reaction AlH3(N(CH3)3)* → AlH2(N(CH3)3)* + H* on Al/Ir-terminated IrAl(110) precovered with 2.9 PF3 per nm², slab area 1.02 × 10⁻¹⁴ cm² per cell / rev-vdW-DF2 / Al-H distance in the transition state (breaking bond) 2.76 Å / magnitude of the transition state's imaginary frequency (rigid slab) 391 cm-1 / net Bader charge on the adsorbate in the transition state 0.86 e / zero-point correction to the forward barrier -0.04 eV
reaction AlH(CH3)2* → Al(CH3)2* + H* on Al-terminated θ-CuAl2(001) precovered with 2.2 Me-amd per nm², 1.83 nm² cell, Me-amd: N,N'-dimethylacetamidinate / rev-vdW-DF2 (remark: the layer has a lower arrangement that the search missed) / Al-H distance in the transition state (breaking bond) 2.60 Å / magnitude of the transition state's imaginary frequency (rigid slab) 108 cm-1 / net Bader charge on the adsorbate in the transition state -0.82 e / zero-point correction to the forward barrier -0.05 eV
the reaction AlH(CH3)2* → Al(CH3)2* + H* on Al-terminated γ-TiAl(110) precovered with 17.5 F per nm², 1.37 nm² cell / rev-vdW-DF2 (remark: the layer has a lower arrangement that the search missed; the barrier may be too high, as the path starts above the reactants' lowest state; the surface itself rearranges; the layer rearranges into a higher form than its reference, and a lower one may exist; the search may have missed a lower arrangement of the layer; may include a further rebuilding of the surface) / Al-H distance in the transition state (breaking bond) 3.58 Å / magnitude of the transition state's imaginary frequency (rigid slab) 43 cm-1 / net Bader charge on the adsorbate in the transition state 0.27 e / zero-point correction to the forward barrier -0.05 eV